With PW91, we obtain for a sheet of Nb2SeTe3 (+1.6% uniaxial strain along a shortest lattice vector) a density of states N(E) averaged over approximately EF ± 0.2 eV of 0.840 states/eV per atom.
Calculations on Ni2AgSn (Fm-3m, #225) (-3% [111] uniaxial strain) with WC yield a density of states N(E) averaged over approximately EF ± 0.2 eV of 0.539 states/eV per atom and an average Fermi velocity of 6.412 10⁵ m/s.
With TPSS, we obtain for D023 HfAl3 (I4/mmm) (+2% biaxial strain in the (110) plane) a density of states N(E) averaged over approximately EF ± 0.2 eV of 0.280 states/eV per atom.
Calculations on Ti2PtNiSi4 (Pm) (+1% biaxial strain in the (010) plane, other dimensions held) with PBE yield a density of states N(E) averaged over approximately EF ± 0.2 eV of 0.616 states/eV per atom, a strain energy per atom of 3.325 meV per atom and a direction-averaged in-plane stress σip (positive for tension) of 3.751 GPa.
Calculations on a two-dimensional (2D) nanosheet of manganous sulfide (MnS) with LDA yield a density of states N(E) averaged over approximately EF ± 0.2 eV of 0.882 states/eV per atom, a near-EF spin polarization of -26.68 % and a maximum local spin moment of 0.992 Bohr magnetons.
With r²SCAN, we obtain for a sheet of SnTe2 (remark: doubtful) a density of states N(E) averaged over approximately EF ± 0.2 eV of 0.311 states/eV per atom.
Calculations on antiperovskite La3InN ((001) plane strained biaxially by +2.4%) with RPBE yield a density of states N(E) averaged over approximately EF ± 0.2 eV of 0.466 states/eV per atom.
With PBEsol, we obtain for CoPd3GeSi3 (Pm, #6) a density of states N(E) averaged over approximately EF ± 0.2 eV of 0.292 states/eV per atom.
With rev-vdW-DF2, we obtain for GeSiCSn (Pmm2, #25) a density of states N(E) averaged over approximately EF ± 0.2 eV of 0.259 states/eV per atom and an average Fermi velocity of 8.726 10⁵ m/s.
Calculations on AuAg2CuIn (R3m) with PBEsol (remark: doubtful) yield a density of states N(E) averaged over approximately EF ± 0.2 eV of 0.268 states/eV per atom.
With r²SCAN, we obtain for HfZrW2Mo2 (Imm2, #44) (pressurized to 6 GPa) a density of states N(E) averaged over approximately EF ± 0.2 eV of 0.441 states/eV per atom.
With PBEsol, we obtain for Sb2TiAlO6 (Pmm2, #25) a density of states N(E) averaged over approximately EF ± 0.2 eV of 0.200 states/eV per atom, a near-EF spin polarization of 54.34 % and a maximum local spin moment of 0.517 Bohr magnetons.